Relaxed structures from a DFT study of these cases:
- a Ga dangling bond (backed by three N) with added H near the interface of Si3N4 on the polar faces of GaN
- a Ga dangling bond (backed by three N) near the interface of Si3N4 on the polar faces of GaN

They can include metastable forms and reference structures, such as a clean host or a free molecule. Learned potentials proposed many of the starting structures, and made any amorphous part.

A periodic cell (Ga75H21N146Si50, charge -4), relaxed in r2SCAN:
292
Lattice="11.4786 0 0 -0.4415 11.4701 0 -0.2932 -0.2245 23.9293" pbc="T T T"
H 7.255 10.316 0.017
N 10.155 1.25 0.454
N 0.038 6.646 0.514
N 9.172 4.432 0.667
N 6.127 4.986 0.742
N 1.685 0.443 0.837
N 6.991 1.976 0.783
N 3.838 2.726 0.828
N 0.758 3.579 0.834
N 3.059 5.786 0.849
N 2.168 8.869 0.819
N 10.537 9.65 0.771
N 4.299 11.101 0.774
N 8.298 7.374 0.905
N 5.264 8.089 0.881
N 7.417 10.417 1.008
Ga 8.735 2.516 1.256
Ga 10.137 7.848 1.334
Ga 9.233 10.987 1.323
Ga 6.529 0.286 1.449
Ga 0.4 1.69 1.363
Ga 5.692 3.179 1.404
Ga 10.942 4.896 1.412
Ga 7.84 5.58 1.449
Ga 4.753 6.27 1.407
Ga 1.78 7.038 1.35
Ga 0.838 10.192 1.384
Ga 3.372 0.911 1.452
Ga 2.58 4.097 1.459
Ga 3.916 9.349 1.487
Ga 6.998 8.628 1.557
N 0.36 1.746 3.337
N 8.795 2.514 3.266
N 10.967 4.839 3.335
N 1.696 7.096 3.336
N 10.106 7.857 3.3
N 9.224 10.946 3.298
N 6.537 0.205 3.401
N 3.478 0.953 3.401
N 5.659 3.266 3.363
N 2.574 4.008 3.4
N 7.872 5.561 3.37
N 4.819 6.323 3.376
N 3.914 9.37 3.406
N 0.817 10.127 3.358
N 7.004 8.622 3.46
Ga 1.685 0.454 3.994
Ga 10.092 1.246 3.997
Ga 7.02 2.003 3.975
Ga 3.907 2.739 4.027
Ga 0.803 3.516 4
Ga 9.209 4.275 3.984
Ga 6.106 5.035 4.024
Ga 3.027 5.815 3.981
Ga -0.051 6.61 4.007
Ga 8.356 7.343 4.02
Ga 2.125 8.865 4.022
Ga 10.531 9.653 3.984
Ga 7.465 10.436 4.02
Ga 5.234 8.088 4.061
Ga 4.35 11.162 4.06
N 7.02 1.986 5.947
N 9.216 4.27 5.936
N 3.035 5.808 5.943
N 10.536 9.65 5.947
N 1.7 0.454 5.964
N 10.103 1.224 5.961
N 3.918 2.738 5.975
N 0.821 3.51 5.956
N 6.122 5.031 5.966
N -0.057 6.589 5.954
N 8.35 7.342 5.963
N 5.239 8.095 5.995
N 2.142 8.872 5.971
N 7.468 10.414 5.974
N 4.355 11.157 6.004
Ga 6.572 0.206 6.62
Ga 3.457 0.963 6.631
Ga 0.389 1.727 6.635
Ga 8.779 2.487 6.613
Ga 5.685 3.241 6.609
Ga 2.594 4.023 6.594
Ga 10.981 4.795 6.579
Ga 7.893 5.551 6.577
Ga 4.794 6.3 6.611
Ga 1.719 7.081 6.6
Ga 10.111 7.878 6.612
Ga 7.017 8.625 6.595
Ga 3.904 9.368 6.622
Ga 0.818 10.146 6.633
Ga 9.23 10.919 6.639
N 2.607 4.016 8.542
N 10.986 4.801 8.52
N 7.888 5.558 8.516
N 1.728 7.075 8.543
N 7.012 8.626 8.541
N 6.564 0.185 8.582
N 3.463 0.958 8.587
N 0.413 1.723 8.605
N 8.785 2.481 8.575
N 5.68 3.228 8.563
N 4.803 6.286 8.558
N 10.116 7.902 8.564
N 3.904 9.348 8.562
N 0.83 10.133 8.603
N 9.238 10.922 8.608
Ga 9.218 4.293 9.146
Ga -0.048 6.594 9.149
Ga 8.346 7.345 9.143
Ga 7.011 1.969 9.216
Ga 3.906 2.741 9.236
Ga 0.844 3.536 9.195
Ga 6.14 5.01 9.178
Ga 3.028 5.787 9.213
Ga 5.25 8.078 9.161
Ga 2.146 8.844 9.239
Ga 7.47 10.396 9.221
Ga 4.334 11.132 9.194
Ga 1.725 0.425 9.299
Ga 10.134 1.231 9.273
Ga 10.559 9.673 9.318
N 0.843 3.6 11.123
N 9.21 4.325 11.073
N 6.159 4.969 11.127
N -0.053 6.623 11.072
N 8.356 7.355 11.059
N 5.266 8.032 11.097
N 4.299 11.07 11.13
N 10.174 1.258 11.249
N 7.017 1.941 11.182
N 3.904 2.738 11.195
N 3.029 5.772 11.156
N 2.167 8.793 11.191
N 7.474 10.385 11.188
N 1.761 0.365 11.274
N 10.568 9.723 11.351
Ga 6.503 0.128 11.735
Ga 8.805 2.546 11.74
Ga 10.974 4.852 11.659
Ga 7.887 5.599 11.749
Ga 4.81 6.23 11.721
Ga 7.018 8.576 11.73
Ga 5.683 3.204 11.807
Ga 1.692 7.011 11.823
Ga 10.105 7.883 11.751
Ga 3.944 9.259 11.777
Ga 3.513 0.945 11.877
Ga 0.526 1.785 11.899
Ga 2.578 4.019 11.95
Ga 0.942 10.057 12.04
Ga 9.169 11.003 11.96
H 1.375 2.203 13.143
N 6.088 -0.089 13.547
H 3.977 1.155 13.49
N 8.88 2.918 13.588
N 10.834 5.084 13.632
N 4.988 6.059 13.619
N 10.021 7.73 13.64
N 6.984 8.213 13.609
H 11.166 1.06 13.731
N 8.108 5.731 13.667
N 1.425 7.019 13.745
N 2.889 4.232 13.832
N 4.057 8.624 13.765
N 5.557 3.135 13.859
N 8.975 -0.052 13.983
H -0.013 4.364 14.008
N 1.535 9.68 13.951
H 6.52 3.383 14.113
Si 9.157 4.511 14.134
Si 8.416 7.375 14.173
Si 5.491 7.558 14.216
H 4.247 9.559 14.158
Si -0.192 6.75 14.282
Si 4.499 4.606 14.369
Si 5.497 1.265 14.524
Si 2.367 8.258 14.484
H 9.305 10.986 14.567
Si 6.923 11.152 14.645
Si 8.763 1.688 14.772
N 1.824 0.73 15.131
Si 0.105 1.232 15.16
Si 0.958 10.571 15.232
N 7.161 1.347 15.275
N 0.53 3.023 15.315
Si 2.098 3.723 15.274
N 10.771 10.893 15.593
N 3.416 2.686 15.844
N 9.223 4.306 15.801
N 4.658 0.383 15.922
N 10.007 1.744 15.937
N 5.672 7.62 15.931
N 8.476 7.869 15.859
N 6.565 10.138 15.945
N -0.387 6.766 16.019
N 4.683 4.821 16.093
Si 3.044 1.106 16.244
N 2.758 8.031 16.186
Si 10.57 3.32 16.26
H 9.14 5.135 16.375
N 1.885 5.152 16.37
Si 7.029 8.563 16.45
Si 9.853 7.673 16.89
Si 4.333 7.906 16.914
N 1.303 10.145 16.887
Si 5.258 10.827 16.93
H 6.373 2.008 17.025
Si 4.524 3.327 16.985
Si 3.383 5.352 17.171
Si 0.456 5.689 17.151
Si -0.386 10.536 17.262
Si 2.463 9.206 17.593
N 4.228 9.543 17.55
N 5.681 2.334 17.711
N 11.024 4.181 17.658
H 6.82 6.062 17.832
N 10.341 9.075 17.822
N 2.475 1.337 17.862
N 9.411 6.496 18.069
N 4.004 6.658 18.086
N 6.838 0.094 18.182
H 1.657 0.767 18.16
N 3.466 3.979 18.195
N 7.078 8.752 18.162
N 0.032 0.223 18.442
N 0.608 6.735 18.561
H 8.711 2.123 18.798
Si 7.951 6.021 18.773
Si 2.622 2.686 18.893
Si 7.364 10.345 18.897
Si 5.9 1.263 19.139
Si 10.049 3.872 19.091
N 9.621 2.2 19.242
N 8.347 4.447 19.319
N 2.068 8.859 19.334
Si 10.572 6.538 19.358
Si 10.356 0.664 19.533
Si 10.186 9.386 19.56
N 8.925 10.666 19.571
Si 6.487 8.109 19.718
Si 4.249 6.255 19.797
Si 1.595 7.262 19.92
N 4.966 -0.075 19.955
N 1.281 3.01 19.976
N 3.805 2.28 20.069
N 5.415 4.896 20.143
N 10.918 5 20.084
N 7.51 6.865 20.242
N 9.909 7.836 20.247
N 6.391 2.479 20.348
N 2.551 5.846 20.267
N 4.877 7.893 20.258
N 6.601 9.736 20.322
Si 7.099 4.054 20.412
N 2.139 0.314 20.551
Si 1.115 4.646 20.605
Si 1.695 10.066 20.603
Si 4.877 3.358 20.717
N -0.021 9.831 20.744
Si 3.764 0.739 20.787
Si 4.771 9.728 20.805
Si 1.11 1.577 21.071
N 10.978 0.914 21.245
H -0.382 10.65 21.245
Si 8.727 7.421 21.425
N 0.699 7.352 21.531
H 0.186 8.246 21.497
N 3.138 9.863 21.683
Si 7.26 10.104 21.905
N 8.344 0.296 22.175
N 7.356 4.314 22.152
N 0.773 4.829 22.316
N 9.548 6.056 22.334
N 8.206 8.759 22.311
N 4.506 3.634 22.382
N 5.527 10.144 22.409
N 4.087 0.946 22.464
Si 9.796 1.268 22.537
N 1.677 2.308 22.542
N 10.112 3.056 22.527
H 5.474 6.114 22.54
H 7.546 0.819 22.557
Si -0.16 6.246 22.623
Si 8.964 4.423 22.819
Si 5.777 4.719 22.92
Si 3.422 2.407 23.037
Si 0.375 3.358 23.041
Si 4.049 10.829 22.952
H 1.933 8.651 23.726
H 10.181 9.416 23.677
H 7.951 7.31 23.823
H 5.012 7.925 23.791

A periodic cell (Ga75H21N146Si50, charge -3, net moment 1 μB), relaxed in r2SCAN:
292
Lattice="11.4786 0 0 -0.4415 11.4701 0 -0.2932 -0.2245 23.9293" pbc="T T T"
H 7.23 10.334 0.022
N 10.154 1.249 0.467
N 0.036 6.64 0.521
N 9.176 4.428 0.672
N 6.122 4.985 0.742
N 1.681 0.444 0.848
N 6.989 1.976 0.798
N 3.838 2.725 0.831
N 0.76 3.577 0.832
N 2.162 8.87 0.83
N 10.533 9.649 0.781
N 4.299 11.103 0.78
N 3.053 5.785 0.859
N 8.297 7.372 0.907
N 5.257 8.089 0.888
N 7.412 10.418 1.012
Ga 8.734 2.515 1.258
Ga 10.134 7.846 1.335
Ga 9.227 10.986 1.328
Ga 0.399 1.693 1.369
Ga 5.687 3.181 1.409
Ga 10.945 4.89 1.411
Ga 7.837 5.576 1.445
Ga 4.748 6.269 1.408
Ga 1.776 7.038 1.36
Ga 0.833 10.194 1.393
Ga 6.523 0.287 1.458
Ga 3.369 0.913 1.457
Ga 2.578 4.094 1.463
Ga 3.911 9.352 1.494
Ga 6.994 8.627 1.553
N 0.351 1.75 3.344
N 8.788 2.515 3.274
N 10.961 4.838 3.337
N 1.687 7.098 3.348
N 10.1 7.855 3.304
N 9.214 10.946 3.306
N 6.524 0.206 3.41
N 3.466 0.957 3.408
N 5.645 3.267 3.37
N 2.564 4.01 3.407
N 7.865 5.559 3.369
N 4.807 6.325 3.38
N 3.901 9.374 3.413
N 0.807 10.132 3.366
N 6.993 8.622 3.457
Ga 1.674 0.458 4.004
Ga 10.085 1.248 4.003
Ga 7.008 2.006 3.975
Ga 3.893 2.741 4.041
Ga 0.796 3.517 4.01
Ga 9.203 4.277 3.987
Ga 6.096 5.038 4.022
Ga 3.016 5.814 3.991
Ga -0.059 6.607 4.016
Ga 8.345 7.343 4.014
Ga 2.112 8.869 4.032
Ga 10.523 9.653 3.989
Ga 7.45 10.435 4.018
Ga 5.221 8.092 4.062
Ga 4.333 11.166 4.07
N 7.001 1.99 5.945
N 9.208 4.276 5.94
N 10.523 9.652 5.949
N 1.679 0.463 5.974
N 10.09 1.229 5.965
N 3.892 2.744 5.991
N 0.804 3.51 5.965
N 6.106 5.036 5.963
N 3.014 5.81 5.956
N -0.071 6.584 5.963
N 8.332 7.346 5.954
N 5.216 8.102 5.996
N 2.119 8.883 5.98
N 7.446 10.417 5.968
N 4.328 11.165 6.013
Ga 6.548 0.209 6.615
Ga 8.762 2.491 6.61
Ga 5.665 3.248 6.606
Ga 2.567 4.027 6.623
Ga 10.975 4.789 6.605
Ga 7.878 5.555 6.571
Ga 4.777 6.305 6.612
Ga 1.703 7.093 6.611
Ga 10.094 7.876 6.606
Ga 6.997 8.627 6.59
Ga 3.881 9.374 6.634
Ga 9.21 10.92 6.63
Ga 3.429 0.968 6.657
Ga 0.373 1.734 6.659
Ga 0.802 10.162 6.655
N 7.871 5.561 8.503
N 10.096 7.892 8.547
N 6.988 8.624 8.53
N 6.53 0.187 8.571
N 3.42 0.967 8.614
N 0.383 1.73 8.629
N 8.759 2.487 8.564
N 5.657 3.239 8.553
N 2.568 4.022 8.578
N 10.988 4.785 8.552
N 4.783 6.293 8.556
N 1.708 7.098 8.551
N 3.874 9.357 8.572
N 0.808 10.169 8.623
N 9.207 10.919 8.584
Ga 9.2 4.3 9.141
Ga 8.324 7.346 9.137
Ga 6.982 1.972 9.196
Ga 3.888 2.752 9.241
Ga 6.124 5.018 9.174
Ga 3.006 5.806 9.215
Ga -0.063 6.595 9.151
Ga 5.223 8.088 9.164
Ga 7.44 10.397 9.205
Ga 4.299 11.141 9.205
Ga 10.098 1.224 9.267
Ga 0.825 3.507 9.296
Ga 2.11 8.873 9.275
Ga 10.532 9.668 9.293
Ga 1.678 0.458 9.387
N 6.973 1.943 11.149
N 9.191 4.337 11.057
N 6.145 4.982 11.119
N -0.066 6.621 11.066
N 8.327 7.354 11.051
N 5.233 8.054 11.096
N 4.258 11.088 11.14
N 10.078 1.236 11.211
N 3.896 2.761 11.193
N 3.012 5.813 11.153
N 2.101 8.855 11.225
N 7.428 10.383 11.159
N 0.83 3.54 11.277
N 10.521 9.701 11.268
N 1.697 0.468 11.384
Ga 6.475 0.134 11.722
Ga 8.755 2.552 11.687
Ga 10.956 4.856 11.671
Ga 4.801 6.253 11.722
Ga 10.085 7.884 11.724
Ga 6.994 8.585 11.719
Ga 5.673 3.215 11.792
Ga 7.871 5.608 11.759
Ga 1.666 7.056 11.826
Ga 3.895 9.274 11.793
Ga 3.487 0.974 11.89
Ga 2.6 4.063 11.939
Ga 9.147 10.971 11.906
Ga 0.312 1.75 12.181
Ga 0.832 10.148 12.155
H -0.364 11.184 13.336
N 6.086 -0.066 13.541
H 3.993 1.205 13.491
N 8.797 2.958 13.521
N 10.769 5.161 13.601
N 5.062 6.08 13.608
N 10.024 7.796 13.622
N 7.008 8.265 13.605
N 8.096 5.767 13.688
N 5.62 3.138 13.847
N 3.011 4.269 13.794
N 1.43 6.996 13.753
N 4.088 8.601 13.77
N 8.965 -0.077 13.907
H -0.017 4.526 14.024
N 1.648 9.638 13.991
H 6.604 3.344 14.057
Si 9.136 4.527 14.119
Si 8.431 7.417 14.168
Si 5.532 7.582 14.215
H 4.241 9.539 14.169
H 0.517 2.83 14.269
Si -0.208 6.792 14.262
Si 4.616 4.622 14.353
Si 5.508 1.283 14.52
Si 2.413 8.207 14.506
H 9.231 10.877 14.48
Si 6.924 11.154 14.624
Si 0.051 0.813 14.656
Si 8.784 1.705 14.677
N 1.775 0.718 15.057
N 0.635 3.415 15.125
N 7.218 1.343 15.264
Si 2.245 3.903 15.262
Si 1.036 10.5 15.258
N 10.801 10.718 15.546
N 10.251 1.72 15.577
N 3.428 2.712 15.815
N 9.263 4.189 15.772
N 4.648 0.411 15.907
N 5.705 7.63 15.931
N 8.502 7.892 15.858
N 6.578 10.152 15.937
N -0.367 6.764 16.002
Si 10.701 3.281 16.136
N 4.747 4.809 16.09
Si 2.991 1.14 16.19
N 2.798 8.026 16.214
H 9.151 4.976 16.401
N 1.996 5.24 16.403
Si 7.054 8.58 16.451
Si 9.879 7.672 16.882
Si 4.379 7.921 16.929
N 1.356 10.186 16.92
Si 5.265 10.849 16.922
H 6.432 2.015 17.043
Si 4.559 3.307 16.968
Si 0.511 5.701 17.126
Si 3.488 5.369 17.209
Si -0.365 10.534 17.249
N -0.371 4.117 17.585
Si 2.501 9.211 17.606
N 4.256 9.559 17.557
N 5.713 2.328 17.704
N 2.44 1.379 17.811
H 6.851 6.053 17.815
N 10.379 9.068 17.826
N 9.442 6.473 18.048
H 1.609 0.823 18.114
N 4.103 6.67 18.111
N 6.845 0.094 18.182
N 3.525 3.973 18.193
N 7.096 8.755 18.163
N 0.031 0.253 18.396
N 0.632 6.735 18.549
Si 7.978 6.013 18.759
Si 2.654 2.687 18.875
Si 7.375 10.349 18.896
Si 10.084 3.851 19.016
Si 5.904 1.263 19.14
N 9.64 2.19 19.185
H 8.636 2.178 19.318
N 8.378 4.443 19.318
Si 10.596 6.522 19.34
N 2.099 8.851 19.339
Si 10.369 0.657 19.509
Si 10.201 9.369 19.557
N 8.946 10.658 19.561
Si 6.51 8.111 19.719
Si 4.285 6.265 19.824
Si 1.616 7.255 19.915
N 4.988 -0.092 19.966
N 3.861 2.25 20.028
N 1.332 3.004 19.98
N 10.95 4.974 20.031
N 5.439 4.893 20.16
N 7.529 6.857 20.229
N 9.928 7.816 20.237
N 6.431 2.481 20.345
N 2.578 5.845 20.259
N 4.906 7.899 20.289
N 6.625 9.735 20.328
Si 7.116 4.074 20.41
N 2.157 0.31 20.537
Si 1.135 4.636 20.592
Si 1.714 10.06 20.601
Si 4.904 3.343 20.712
N -0.005 9.829 20.726
Si 3.782 0.725 20.785
Si 4.793 9.721 20.816
Si 1.127 1.57 21.064
N 10.992 0.905 21.24
H -0.368 10.646 21.228
Si 8.745 7.407 21.417
N 0.713 7.344 21.53
H 0.198 8.235 21.491
N 3.152 9.86 21.692
Si 7.28 10.092 21.91
N 8.363 0.289 22.175
N 7.365 4.32 22.158
N 0.779 4.82 22.304
N 9.566 6.04 22.325
N 8.227 8.744 22.31
N 4.511 3.623 22.375
N 5.546 10.141 22.422
H 7.563 0.811 22.55
N 4.095 0.943 22.464
Si 9.812 1.259 22.537
N 1.683 2.297 22.544
N 10.117 3.046 22.531
H 5.468 6.113 22.546
Si -0.148 6.237 22.618
Si 8.973 4.416 22.819
Si 5.778 4.718 22.916
Si 3.427 2.401 23.037
Si 0.383 3.351 23.035
Si 4.061 10.827 22.955
H 1.926 8.651 23.737
H 10.174 9.415 23.687
H 7.954 7.311 23.824
H 5.001 7.926 23.798

A periodic cell (Ga75H21N146Si50, charge -2), relaxed in r2SCAN:
292
Lattice="11.4786 0 0 -0.4415 11.4701 0 -0.2932 -0.2245 23.9293" pbc="T T T"
H 7.25 10.334 0.023
N 10.156 1.242 0.478
N 0.034 6.631 0.532
N 9.18 4.415 0.681
N 6.131 4.984 0.739
N 1.688 0.44 0.849
N 6.998 1.972 0.798
N 3.847 2.72 0.832
N 0.765 3.57 0.839
N 2.171 8.866 0.823
N 10.541 9.647 0.777
N 4.308 11.098 0.784
N 3.061 5.783 0.856
N 8.305 7.368 0.91
N 5.268 8.087 0.884
N 7.422 10.415 1.015
Ga 8.741 2.51 1.257
Ga 1.784 7.037 1.348
Ga 10.137 7.847 1.33
Ga 9.235 10.98 1.326
Ga 3.379 0.908 1.45
Ga 0.407 1.687 1.367
Ga 5.697 3.18 1.398
Ga 10.95 4.883 1.408
Ga 7.843 5.573 1.44
Ga 4.759 6.268 1.395
Ga 0.844 10.189 1.383
Ga 6.531 0.282 1.451
Ga 2.587 4.09 1.452
Ga 7.003 8.625 1.55
Ga 3.92 9.346 1.489
N 0.363 1.751 3.34
N 8.802 2.514 3.269
N 10.972 4.844 3.33
N 1.7 7.103 3.335
N 10.111 7.86 3.296
N 9.227 10.947 3.301
N 6.54 0.207 3.403
N 3.482 0.956 3.399
N 5.664 3.272 3.359
N 2.579 4.013 3.396
N 7.878 5.563 3.363
N 4.825 6.328 3.367
N 3.916 9.373 3.408
N 0.821 10.132 3.357
N 7.009 8.625 3.455
Ga 1.69 0.459 3.989
Ga 10.098 1.248 3.996
Ga 7.02 2.008 3.964
Ga 3.912 2.743 4.02
Ga 0.81 3.521 3.993
Ga 9.212 4.28 3.973
Ga 6.109 5.042 4.014
Ga 3.033 5.821 3.968
Ga -0.045 6.617 4.002
Ga 8.359 7.346 4.009
Ga 2.128 8.871 4.021
Ga 10.537 9.656 3.979
Ga 7.464 10.438 4.012
Ga 5.237 8.093 4.054
Ga 4.351 11.167 4.058
N 7.021 1.998 5.931
N 0.82 3.526 5.942
N 9.216 4.285 5.917
N 3.035 5.826 5.927
N -0.056 6.605 5.943
N 8.354 7.356 5.948
N 10.537 9.663 5.934
N 1.698 0.468 5.955
N 10.104 1.237 5.952
N 3.919 2.75 5.962
N 6.124 5.045 5.953
N 5.239 8.109 5.985
N 2.14 8.889 5.966
N 7.467 10.427 5.961
N 4.353 11.171 5.998
Ga 6.57 0.22 6.608
Ga 3.454 0.978 6.629
Ga 0.391 1.743 6.631
Ga 8.778 2.503 6.599
Ga 5.686 3.255 6.597
Ga 2.598 4.04 6.578
Ga 10.981 4.81 6.569
Ga 7.894 5.565 6.565
Ga 4.795 6.313 6.601
Ga 1.722 7.098 6.593
Ga 10.113 7.893 6.605
Ga 7.017 8.637 6.583
Ga 3.905 9.382 6.618
Ga 0.818 10.165 6.633
Ga 9.23 10.93 6.627
N 8.782 2.506 8.546
N 5.688 3.248 8.542
N 2.619 4.039 8.513
N 10.983 4.823 8.497
N 7.891 5.58 8.496
N 4.806 6.306 8.541
N 1.729 7.1 8.53
N 10.117 7.923 8.548
N 7.013 8.642 8.52
N 6.559 0.205 8.562
N 3.454 0.981 8.576
N 0.411 1.748 8.586
N 3.904 9.369 8.552
N 0.828 10.164 8.595
N 9.235 10.935 8.581
Ga 9.22 4.313 9.134
Ga -0.046 6.612 9.14
Ga 8.348 7.365 9.133
Ga 7.015 1.988 9.204
Ga 3.911 2.765 9.217
Ga 0.855 3.562 9.187
Ga 6.144 5.03 9.164
Ga 3.029 5.808 9.203
Ga 5.25 8.098 9.152
Ga 2.144 8.872 9.235
Ga 7.464 10.414 9.201
Ga 4.324 11.156 9.187
Ga 1.712 0.463 9.328
Ga 10.129 1.252 9.258
Ga 10.559 9.697 9.302
N 8.356 7.382 11.045
N 0.876 3.679 11.089
N 9.211 4.35 11.055
N 6.165 4.997 11.107
N 3.045 5.819 11.139
N -0.059 6.668 11.053
N 5.267 8.062 11.082
N 4.289 11.103 11.117
N 10.12 1.272 11.187
N 7.007 1.964 11.162
N 3.915 2.77 11.17
N 2.163 8.827 11.185
N 7.45 10.4 11.158
N 1.744 0.423 11.298
N 10.564 9.754 11.325
Ga 10.983 4.882 11.638
Ga 6.493 0.155 11.724
Ga 8.809 2.562 11.711
Ga 7.893 5.625 11.738
Ga 4.821 6.26 11.711
Ga 10.104 7.916 11.741
Ga 7.017 8.599 11.72
Ga 5.688 3.229 11.787
Ga 1.689 7.04 11.808
Ga 3.945 9.287 11.768
Ga 3.495 0.986 11.859
Ga 2.594 4.06 11.918
Ga 9.152 11.039 11.88
Ga 0.947 10.111 12.026
Ga 0.495 1.911 12.105
N 6.047 -0.082 13.533
H 3.948 1.19 13.488
N 8.874 2.933 13.566
N 10.796 5.168 13.59
N 5.028 6.08 13.604
N 10.018 7.8 13.633
N 6.997 8.257 13.603
N 8.105 5.764 13.66
N 1.422 7.039 13.732
H 11.149 0.816 13.771
N 5.575 3.141 13.837
N 2.951 4.26 13.796
N 4.074 8.631 13.752
N 8.927 -0.059 13.935
H -0.003 4.513 13.988
N 1.584 9.699 13.959
H 6.545 3.354 14.091
Si 9.153 4.537 14.108
H 4.252 9.568 14.146
H 0.458 2.806 14.156
Si 8.423 7.41 14.168
Si 5.514 7.58 14.207
Si 4.557 4.623 14.348
Si -0.205 6.802 14.265
Si 5.457 1.269 14.513
Si 2.399 8.25 14.476
H 9.195 10.874 14.47
Si 6.881 11.146 14.625
Si 8.74 1.694 14.732
N 0.554 3.251 15.128
Si -0.083 0.824 15.222
Si 2.171 3.822 15.246
N 1.665 0.705 15.251
N 7.152 1.344 15.257
Si 0.981 10.477 15.291
N 10.734 10.626 15.656
N 3.388 2.674 15.821
N 9.236 4.266 15.769
N 4.614 0.374 15.916
N 10.058 1.725 15.881
N 5.696 7.612 15.922
N 8.489 7.875 15.864
N 6.552 10.138 15.937
N -0.377 6.769 16.01
N 4.701 4.79 16.083
Si 10.618 3.319 16.181
N 2.792 8.014 16.18
Si 2.986 1.111 16.26
H 9.139 5.067 16.381
N 1.936 5.183 16.376
Si 7.039 8.566 16.452
Si 9.855 7.644 16.901
Si 4.363 7.89 16.909
N 1.332 10.091 16.935
Si 5.245 10.821 16.931
H 6.378 1.984 17.033
Si 4.523 3.292 16.969
Si 0.485 5.692 17.134
Si 3.429 5.343 17.187
Si -0.352 10.421 17.342
N 11.081 4.131 17.605
Si 2.502 9.16 17.629
N 4.248 9.521 17.567
N 5.672 2.302 17.707
H 6.831 6.032 17.824
N 2.458 1.335 17.879
N 10.361 8.997 17.897
N 9.423 6.446 18.062
N 4.045 6.648 18.094
N 6.84 0.076 18.186
H 1.621 0.778 18.165
N 3.483 3.957 18.189
N 7.088 8.738 18.165
N 0.04 0.195 18.427
N 0.622 6.707 18.567
Si 7.958 5.982 18.768
H 8.686 2.099 18.9
Si 2.635 2.675 18.905
Si 7.367 10.327 18.905
Si 10.075 3.832 19.05
Si 5.898 1.238 19.144
N 9.648 2.164 19.216
N 8.364 4.408 19.312
Si 10.58 6.499 19.353
N 2.087 8.825 19.362
Si 10.37 0.628 19.532
Si 10.176 9.33 19.616
N 8.935 10.634 19.586
Si 6.498 8.086 19.719
Si 4.268 6.237 19.811
Si 1.605 7.23 19.935
N 4.972 -0.106 19.967
N 1.295 2.984 19.989
N 3.82 2.254 20.072
N 10.933 4.955 20.059
N 5.43 4.871 20.151
N 7.516 6.833 20.236
N 2.566 5.818 20.271
N 9.917 7.776 20.275
N 4.89 7.873 20.276
N 6.611 9.711 20.332
N 6.405 2.452 20.35
Si 7.115 4.025 20.41
N 2.145 0.284 20.564
Si 1.123 4.618 20.606
Si 1.704 10.036 20.626
Si 4.892 3.333 20.721
Si 3.771 0.714 20.793
Si 4.78 9.7 20.818
N -0.019 9.802 20.768
Si 1.121 1.551 21.081
N 10.987 0.886 21.255
H -0.373 10.63 21.259
Si 8.723 7.372 21.436
H 0.197 8.217 21.515
N 0.709 7.324 21.552
N 3.147 9.837 21.707
Si 7.27 10.068 21.914
N 8.359 0.262 22.194
N 7.366 4.288 22.157
N 0.772 4.805 22.319
N 9.555 6.017 22.347
N 8.211 8.717 22.322
N 4.515 3.617 22.386
N 5.54 10.12 22.426
N 4.095 0.929 22.472
Si 9.802 1.244 22.541
N 10.116 3.027 22.542
H 5.486 6.107 22.538
H 7.555 0.788 22.558
N 1.683 2.285 22.554
Si -0.158 6.219 22.628
Si 8.97 4.393 22.824
Si 5.785 4.709 22.91
Si 3.431 2.392 23.037
Si 0.381 3.335 23.043
Si 4.061 10.814 22.958
H 1.941 8.649 23.73
H 10.182 9.412 23.684
H 7.96 7.315 23.828
H 5.016 7.932 23.795
